{"formula": "Mo3Ru", "sg": "Pm-3n, #223", "case": "substitutional Cu on the Ru site (Cu_Ru), 1 out of 8", "xc": "r2SCAN+SOC", "electronic density of states near the Fermi level (within about 0.4 eV) [states/eV per atom]": 0.988}
{"formula": "Pd6Sb2P", "sg": "P31m, #157", "case": "neutral Pd vacancy defect (Vac_Pd) (11-fold site), simulation box of 27 atoms", "xc": "LDA", "electronic density of states near the Fermi level (within about 0.4 eV) [states/eV per atom]": 0.510}
{"formula": "SnZr2STe4Se", "sg": "Cm, #8", "xc": "WC", "electronic density of states near the Fermi level (within about 0.4 eV) [states/eV per atom]": 0.462}
{"formula": "HfZr2PtAu2Al3", "sg": "Amm2, #38", "case": "substitutional Cu on the Au site (Cu_Au), 1 out of 8", "xc": "r2SCAN+rVV10", "electronic density of states near the Fermi level (within about 0.4 eV) [states/eV per atom]": 0.371}
{"formula": "Ta2NbSiC4", "sg": "P3m1", "case": "Ge substituting for C (next to 1 Nb and 3 Ta), 1 in 16", "xc": "HISS", "electronic density of states near the Fermi level (within about 0.4 eV) [states/eV per atom]": 0.290}
{"formula": "Li2ReO3", "sg": "R-3c, #167", "case": "substitutional vanadium on the Re site, 1 out of 8", "xc": "r2SCAN+rVV10", "electronic density of states near the Fermi level (within about 0.4 eV) [states/eV per atom]": 0.180, "degree of spin polarisation around E_F [%]": 72.56, "net μ_spin per cell [Bohr magnetons]": 21.98, "maximum local spin moment [Bohr magnetons]": 1.745}
{"formula": "2H-TaSe2", "sg": "P63/mmc", "case": "Gd substituting for Ta, 1 in 8", "xc": "r2SCAN+D3(BJ)", "electronic density of states near the Fermi level (within about 0.4 eV) [states/eV per atom]": 0.435, "degree of spin polarisation around E_F [%]": 3.42, "net μ_spin per cell [Bohr magnetons]": 7.008, "maximum local spin moment [Bohr magnetons]": 6.782}
{"formula": "NbMnAu2", "sg": "P4/mmm", "xc": "HSE", "electronic density of states near the Fermi level (within about 0.4 eV) [states/eV per atom]": 0.459, "maximum local spin moment [Bohr magnetons]": 4.435}